Calculated properties

Within r²SCAN, SrRe2Ge2 (I4/mmm) is found to have a net spin moment of 0.11 μ_B/atom.

CsN$_{2}$V (No. 15) was studied in r²SCAN+rVV10, where its net spin moment equals 0.00 μ_B/atom.

Within PBE, beta-MoNi$_{4}$ is found to have a net spin moment of 0.00 μ_B/atom.

AcBaHfO$_{6}$Sc (No. 4) was studied in r²SCAN, where its net spin moment equals 0.00 μ_B/atom.

Cs2NaCuSe6 (C2) was studied in r²SCAN+rVV10, where its net spin moment equals 0.00 μ_B/atom.

Within r²SCAN, monoclinic double perovskite MnO$_{6}$Sr$_{2}$Te is found to have a net spin moment of 0.00 μ_B/atom.

Within HSE06, CsF$_{6}$HfNa (No. 146) is found to have a net spin moment of 0.00 μ_B/atom.

Within HSE06, Sr5Ta4O15 (P-3c1) is found to have a net spin moment of 0.00 μ_B/atom.